Q: What does HSE06 give for anatase titanium dioxide?
A: The computed direct band gap is 3.916 eV.
Experimentally, TiO2 (I41/amd) has a smallest direct gap of 3.5 eV (anatase).

Q: What does WC give for wurtzite zinc oxide ((0001) plane strained biaxially by -3%)?
A: The frequency of the lowest Γ-point optical mode (negative values denote imaginary frequencies) is 104.9 1/cm.

Q: What does r2SCAN give for AgCuAu (I4mm) (at 16 gigapascals)?
A: The atomic volume is 14.1 Å³/atom.

Q: What does PBEsol give for Ca2AsBr (P3m1) (in the unit cell of Cd2AsBr) (remark: without LO-TO splitting)?
A: The highest Γ-point phonon frequency is 293 1/cm.

Task: estimate the r2SCAN result for ordered In0.5Al0.5P0.5As0.5 (R3m).
Answer: computed direct band gap 1.704 eV

Q: What does PBEsol give for TaZn2 (Fd-3m) (-0.5% uniaxial strain parallel to [111])?
A: The DOS(E_F) is 0.363 states/eV per atom, the strain energy per atom is 0.292 meV per atom and the σ (uniaxial, tension positive) is -1.305 GPa.

Task: estimate the GW (G0W0 from PBE) result for magnesium metasilicate (R32).
Answer: computed energy band gap 7.87 eV
When MgSiO3 (enstatite, Pbca) is measured, the band gap is 8.8 eV (300 K, normal-incidence specular reflectance).

Q: What does PET-OMat-S (machine-learned potential) give for HfCrCN (P3m1)?
A: The G_VRH is 183.1 GPa, the Young's modulus (Voigt–Reuss–Hill average) is 454.3 GPa, the c11 is 516.7 GPa, the c12 is 147.1 GPa, the c13 is 161.3 GPa and the c33 is 676.6 GPa.

Q: What does PBE+D3(BJ) give for W3ReSe8 (P-6m2) (at 4.5 gigapascals)?
A: The relative volume variation is -6.648 %.

Task: estimate the revPBE result for ordered Ga0.5Al0.5As0.5Sb0.5 (Pmm2) (remark: doubtful: it includes the strain energy of another functional's geometry).
Answer: E_f -0.26 eV per atom

Task: estimate the PBEsol result for CuAgAl2Se4 (I-4) ((001) plane strained biaxially by +2%).
Answer: ε_zz (z normal to the (001) plane) -2.739 %

Task: estimate the PBE result for an isolated sheet of Mo3S4Te2 (uniaxially strained by -0.8% along a shortest lattice vector) (remark: doubtful).
Answer: CBM depth below vacuum 3.33 eV

Task: estimate the PBEsol result for lithium hexafluoroarsenate (R-3).
Answer: frequency of the lowest Γ-point optical mode (negative values denote imaginary frequencies) 83.09 1/cm, orientationally averaged electronic relative permittivity ε_r,∞ 2.059, long-wavelength index of refraction (isotropic average) 1.435 and linear birefringence (e-ray index minus o-ray index) 0.002

Task: estimate the r2SCAN result for ordered Rb0.5K0.5Au (Fm-3m).
Answer: atomic volume 32.5 Å³/atom

Task: estimate the PET-OMat-S (machine-learned potential) result for ordered GeS0.5Se0.5 (P4/mmm).
Answer: frequency of the lowest Γ-point optical mode (negative values denote imaginary frequencies) -140.4 1/cm

Q: What does r2SCAN give for ordered SrHf0.5Ti0.5O3 (I4/m) (remark: doubtful: it includes the strain energy of another functional's geometry)?
A: The E_f is -3.61 eV per atom.